DFT results

1. BaS2C2N2 (Pmn21, #31): DFT (r2SCAN) density 2.62 g/cm³, decomposition energy ΔEd (compound minus competing phases) 172 meV atom⁻¹, atomisation energy per atom 5.23 eV per atom